Computed values

DD-PBE0 on HSE06 geometries run on monoclinic ZrO2 (P21/c), Cl on O's site next to Y on Zr's site, charge +1, spin 1/2, on the O site with 3 Zr at a mean 2.09 Å, about C1 symmetry, nucleus: O with 3 Zr at 2.04 to 2.18 Å, 2.65 Å from the atom with the most spin (remark: this charge is never the stable one) finished: ¹⁷O hyperfine coupling (Axx + Ayy + Azz)/3 = -8.09 MHz, anisotropic ¹⁷O hyperfine coupling constant b (A∥ = a + 2b) = -8.81 MHz, eQV_zz/h at the ¹⁷O nucleus = -0.90 MHz, spin-up minus spin-down electron count in the atom's Voronoi cell = 0.051 electrons